## one adsorbed ruthenium atom on a dimerized Si(100)-(2×1) surface whose dimer atoms each carry a single fluorine atom, reacted surface configurations included
rev-vdW-DF2 results
remark: the same calculation in r2SCAN+rVV10 missed its lab check; an atom lies within the surface; it reacts with the surface, and a lower structure may well be missing
binding energy against the free atom (positive if bound): 5.37 eV